DFT results

Compound, Space group, System, Functional, Remark, Result
monoclinic HfO2, -, "Hf-site La, spin magnetic moments of 1 and 0 μB in charge states 0 and -1, respectively", DD-r²SCAN, "such barriers missed their lab check, and real ones can be far lower", "classical activation energy for electron capture at charge 0, from the CC diagram 1.68 eV"
gaseous butanal, -, "C atom (bonded to 2 H and 2 C; C-C 1.52 Å), isolated gas-phase molecule", RPBE ΔSCF on r²SCAN+rVV10 geometries, -, "C 1s ionization potential (IP, relative to vacuum, aligned to one experimental line) 290.82 eV; C 1s chemical shift referenced to the carbon atom bonded to 4 H in the free CH4 molecule -0.02 eV"
"silanol-terminated SiO2 (α-cristobalite, (101) face) with 4.9 single ≡Si–OH sites per nm²", -, "Al atom (in C6H19AlHfN3O2; bonded to 2 O, and to 2 O of the surface) of the adsorbed product of the step Al-O-H* + Hf(NMe2)4 → Al-O-Hf(NMe2)3* + HNMe2 (earlier: AlMe3 monomer binds at O-H and loses Me as CH4, then H2O replaces the grafted group's Me with OH, releasing CH4 (twice)), adsorbed at an areal density of 0.61/nm²", r²SCAN ΔSCF on r²SCAN+rVV10 geometries, not checked against measurements; the product may have lower forms, Al 2p3/2 binding energy shift relative to Al bonded to 3 C in gas-phase trimethylaluminum 0.67 eV; initial-state part of the Al 2p3/2 shift (relative to Al bonded to 3 C in gaseous AlMe3) 1.24 eV; final-state (screening) part of the Al 2p3/2 shift (relative to Al bonded to 3 C in gaseous AlMe3) -0.57 eV
4H-SiC, -, "C antisite on the Si site adjacent to H in an interstitial position, 4H polytype, charge state -1, point group Cs", PBEsol at r²SCAN's lattice, -, bond length r(C–H) in the defect centre 1.139 angstrom
low-density amorphous InGaZnO4 (5.24 g/cm³), -, "In atom (bonded to 5 O and 1 H; to 5 O without the defect; 1.90 Å from the defect) at interstitial H (charge -1; as H on metal; nearest metals Zn at 1.8 Å, In at 1.9 Å, Zn at 2.7 Å, Ga at 2.7 Å and In at 2.8 Å)", DFT (r2SCAN), "not checked against measurements; a learned potential made the glass; usually not the lowest form at this charge; includes a lasting rearrangement of the glass; without the cell's charged background, about 0.2 eV higher per unit of positive charge; with the core hole its sign may differ", "ΔE_B(In 1s, initial state) with respect to the pristine-film In average -0.34 eV; initial-state In 1s core-level binding energy shift relative to the same atom in the defect-free structure -0.18 eV"
Si, -, "As-vacancy complex, charge 0, spin 1/2, about Cs symmetry, nucleus: Si with 4 Si at 2.34 to 2.38 Å, 5.91 Å from the atom with the most spin, mean of 2 alike", PBEsol on HSE06 geometries, the isotropic part lacks core polarization, isotropic part of the ²⁹Si hyperfine tensor -14.8 MHz; axial component b of the ²⁹Si hyperfine tensor (A∥ = a + 2b) -3.38 MHz
an isolated pair of neutral K and Rh atoms, -, "lowest electronic state found, positive if the Rh end is positive", scalar-relativistic r²SCAN, -, dipole moment at R = 0.6 Å -1.81 D; dipole moment at R = 0.7 Å -2.32 D; dipole moment at R = 0.8 Å -1.25 D; dipole moment at R = 0.9 Å 0.38 D; dipole moment at R = 1 Å 1.37 D; dipole moment at R = 1.1 Å 1.70 D
"Cl_Si in ZrSi2(021) (Si termination, depth 0.4 Å)", -, axes c < a < b, rev-vdW-DF2, this method missed its lab check on pure metals, "substitutional formation energy E_f (μ_Cl from gaseous HCl minus 1/2 H2, μ_Si from bulk solid Si) -1.09 eV; E_seg (vs. equivalent site 5.3 Å deep, negative when this site is preferred) -2.74 eV"
aqueous cleavage of the Si-N bond of Si(NHSiH3)3-NH2 (a cluster model of silicon nitride) by water (helped by NH4⁺), -, "explicit solvation by 3 further H2O, 1 mol dm⁻³ etchant, by an associative mechanism", B3LYP-D4/C-PCM, this method missed its lab check; the vibrations don't confirm a saddle; ωB97M-V's Si-N barriers are far below those from measured etch rates, increase in Gibbs energy at 25 °C across the pair of points setting the barrier in ωB97M-V 63.1 kJ mol⁻¹
Mo, Im-3m, Os on Mo's site at the top of the slip by 1/2[1-11] on (110), DFT (r2SCAN), -, "Bader charge on Os at the site closest to the fault plane -1.17 e; nearest-neighbour distance of Os at the site closest to the fault plane 2.644 angstrom; net atomic charge of Os from Bader analysis, far from the fault -1.23 e; distance between Os and its closest neighboring atom, far from the fault 2.738 angstrom; ΔV_rel at a site remote from the fault plane -1.5 Å³"
"loss of one H atom from adsorbed CH2CCHCH to the Rh(111) surface, leaving CHCHCCH* and H*", -, -, harmonic transition-state theory on optB88-vdW//rev-vdW-DF2, the same calculation in rev-vdW-DF2 missed its lab check on barriers, "log10 of the forward rate coefficient in s⁻¹ at 200 °C 7.6; log10 of the forward rate coefficient in s⁻¹ at 300 °C 8.5; log10 of the forward rate coefficient in s⁻¹ at 400 °C 9.2; log10(k_rev/s⁻¹) at 300 °C, per site at unit coverages 7.7"
hydroxylated (0001) surface of α-Al2O3 with a bridging OH density of 15.3 nm⁻², -, "surface O atom (bonded to 2 Al, and to Hf of the adsorbate; accepting an H bond from O; 0.1 Å above the adsorbate-free surface's top heavy atom; one of 2 alike) beside the adsorbed product of the step O-H* + O-Hf(OH)3* → (O)2Hf(OH)2* + H2O (earlier: HfCl4 binds at O-H and loses Cl as HCl, then H2O replaces the grafted group's Cl with OH, releasing HCl (three times)), adsorbed at an areal density of 0.73/nm²", PBEsol ΔSCF on r²SCAN+rVV10 geometries, "its lab check passed, but had no case like this; the product may have lower forms", "O 1s core-level binding energy (CLBE, from the surface's pre-adsorption vacuum level, aligned to one measured peak) 534.17 eV; O 1s chemical shift referenced to the substrate's own O 1s line -0.17 eV"
gas-phase reaction Al(CH3CH(CH2)CH3)2(CH3O) → Al(CH3CH(CH2)CH3)(CH3CHCH2)(CH3O) + CH3, -, -, optB88-vdW//PBE0-D3(BJ), not checked against measurements, enthalpy change for the reaction at 298 K 307.4 kJ mol⁻¹
the reaction RuO4(g) + 8 N2H4(g) → Ru(s) + 12 H2(g) + 8 N2(g) + 4 H2O(g), -, -, CCSD(T) with measured sublimation enthalpies, -, enthalpy change of the reaction at 298 K -15.90 eV
rhombohedral perovskite LaAlO3, -, "B in an interstitial position, at the global minimum of its migration energy profile", DFT (PBEsol), "rough, as the host's stress is far from linear; a rival form or path lies close; depends on the cell's size; not checked against measurements", "relaxation volume ΔV_rel of the +3 charge state, Fermi energy at the valence band edge 15.2 Å³; relaxation volume ΔV_rel of the +3 charge state, Fermi energy at the conduction band edge 11.7 Å³"
monoclinic (P21/c) Hf0.5Zr0.5O2 with Al on 12.5% and Ge on 6.25% of cation sites and compensating vacancies on 3.12% of O sites, -, "stress-free, Hf13Zr13Al4Ge2O62 SQS supercell, one configuration", HSE06 on r²SCAN+rVV10 geometries, not checked against measurements, calculated energy band gap (counting any defect levels) 5.04 eV